Computed values

When Rh2ZrIn (Fm-3m) (spin-restricted) is calculated with DFT (r2SCAN), the formation energy is -0.82 eV/atom. We ran DFT (PBE) on CeIrSi (P213) and found that its net magnetic moment is 0.24 μB/atom. We ran DFT (r2SCAN) on W4MnFeB4 (P4/m) and found that its calculated band gap is 0.00 eV. When CrTi2VO8 (Cmmm) is calculated with DFT (r2SCAN), the largest atomic moment is 2.32 μB, the magnetisation is 0.00 T and the lead of parallel spins over the best other order is -3 meV per magnetic atom. We ran r²SCAN+rVV10 on Ta9B3As5Te2 (P3m1) and found that its formation energy is -0.68 eV/atom. We ran DFT (r2SCAN) on CsTa(PO4)2 (P-3) and found that its volume is 16.8 Å³/atom. When Ac2Al2VO7Br (P4bm) is calculated with r²SCAN+U, the shear modulus is 38 GPa and the Young's modulus is 103 GPa. We ran r²SCAN+U on Sr4Fe2O7 (C2/m) and found that its volume is 14.2 Å³/atom. When CsTaSe6 (C2) is calculated with r²SCAN+rVV10, the net magnetic moment is 0.00 μB/atom. We ran r²SCAN+rVV10 on TcBr3 (Fddd) and found that its energy above competing phases is 28 meV/atom, its cohesive energy is 3.28 eV/atom and its states at Fermi level is 0.06 per eV per atom. We ran r²SCAN+U, with Eu²⁺ and U = 5 eV on Eu2SiO4 (Fddd) and found that its position of the lowest empty 4f level by r2SCAN+U is 12.7 eV and its position of the highest filled 4f level by r2SCAN+U is 2.3 eV. When K3Cu3As2 (R-3m) is calculated with hybrid DFT (HSE06), the formation energy is -0.40 eV/atom. We ran DFT (r2SCAN) on TaOsGe (F-43m) and found that its density is 13.63 g/cm³, its cohesive energy is 6.81 eV/atom and its states at Fermi level is 1.247 per eV per atom. We ran r²SCAN+rVV10 on Cu2GaAlTe4 (I-4) and found that its density is 5.65 g/cm³, its energy above competing phases is 1 meV/atom and its cohesive energy is 3.49 eV/atom. We ran r²SCAN+rVV10 on C2F (P-3m1) and found that its shear modulus is 90 GPa and its Young's modulus is 219 GPa. When HgSe (C2/c) is calculated with r²SCAN+D4, the net magnetic moment is 0.00 μB/atom.